First-principles data

crystal  space group  system  theory  remark  surface energy σ [J/m²]  expt.
Mo6W (001)  C2/m, #12  5.2 Å slab  EAM (force field)  -  2.61  -
chalcopyrite-type zinc tin antimonide (110)  -  8.8 Å slab  AM05  -  0.52  -
AlGa4Sb5 (11-20)  R3m, #160  8.7 Å slab  PET-MAD-S 1.6 (machine-learned potential)  -  0.59  -
CdSnO3 (cadmium metastannate)  C2/m, #12  (001)-oriented surface, 7.0 Å slab  PBEsol  -  0.96  -
NiPdCoFe3 (010)  Cm, #8  7.2 Å slab  EAM (force field)  -  1.73  -
Cu3Au-type Rh3Hf (111)  -  11.2 Å slab  r2SCAN+D3(BJ)  -  2.78  -
tetragonal tungsten disilicide (110)  I4/mmm, #139  9.1 Å slab  PBEsol  -  2.52  -
Ca2PtZn  Amm2  (010) surface, 4.2 Å film  PBE  -  0.61  -
TlAuP2  R3m  (11-20) surface, 4.0 Å film  r²SCAN  doubtful: it includes the strain energy of another functional's geometry  0.41  -
Al2Ti (100)  Cmmm, #65  3.9 Å slab  PBE  -  1.72  -
Ga2AlAs2Sb  Imm2  (010) surface, 10.3 Å film  SevenNet-0 (machine-learned potential)  -  0.48  -
HfSnS4  Imma  (110) surface, 10.4 Å film  PET-OMAD-S (machine-learned potential)  -  0.46  -
TaNbN  P4/nmm  (100) surface, 4.7 Å film  PBEsol  -  2.73  -
Pd2SrAs2 (100)  I4/mmm, #139  8.7 Å slab  r²SCAN  doubtful: it includes the strain energy of another functional's geometry  0.82  -
GeSiO4 (001)  P21/c, #14  9.4 Å slab  r²SCAN  doubtful: it includes the strain energy of another functional's geometry  1.90  -
W3Mo2  Fmmm  (010) surface, 6.7 Å film  PET-MAD-S 1.6 (machine-learned potential)  -  3.31  -
In  P63/mmc  (0001) surface, 19.0 Å film  rSCAN  doubtful: it includes the strain energy of another functional's geometry  0.34  In (I4/mmm): mean surface energy 0.63 J/m² (generally measured just below melting point)
NiZrSi2 (100)  Pmn21, #31  3.9 Å slab  PET-OMat-S (machine-learned potential)  -  1.44  -
IrTe2 (iridium ditelluride)  C2/m, #12  (010)-oriented surface, 4.0 Å slab  RPBE  doubtful: it includes the strain energy of another functional's geometry  0.54  -
IrTiSi2 (010)  Pmc21, #26  9.3 Å slab  PBEsol  -  1.85  -
CsCl-type cobalt monosilicide (110)  -  7.9 Å slab  PET-OMat-S (machine-learned potential)  -  0.80  -
beta-strontium disilicide (110)  I41/amd, #141  7.8 Å slab  PBE+D3  doubtful: it includes the strain energy of another functional's geometry  0.89  -
LaSi (lanthanum monosilicide)  Cmcm, #63  (100)-oriented surface, 4.6 Å slab  PBE  -  1.15  -
L11 NiCu  R-3m  (11-20) surface, 4.9 Å film  PBEsol  -  2.42  -
VN (vanadium mononitride)  F-43m, #216  (110)-oriented surface, 7.7 Å slab  r2SCAN+rVV10  doubtful: it includes the strain energy of another functional's geometry  1.90  -
NbNiSi  F-43m  (110) surface, 10.0 Å film  PBEsol  doubtful: it includes the strain energy of another functional's geometry  2.06  -
In2Ba3O6 (101)  I4/mmm, #139  4.1 Å slab  MACE-MPA-0+D3(BJ) (machine-learned potential)  -  0.87  -
WMo2Si6  C222  (001) surface, 13.2 Å film  RPBE  doubtful: it includes the strain energy of another functional's geometry  1.81  -
CoMnVSc (110)  P4mm, #99  6.2 Å slab  AM05  doubtful: it includes the strain energy of another functional's geometry  2.40  -
antifluorite sodium telluride (111)  -  8.4 Å slab  LDA  -  0.26  -
NiPtCo2Fe2 (010)  Amm2, #38  7.3 Å slab  MACE-MPA-0 (machine-learned potential)  -  2.24  -
TiMnAsSb (11-20)  P3m1, #156  7.5 Å slab  MACE-MPA-0 (machine-learned potential)  -  1.11  -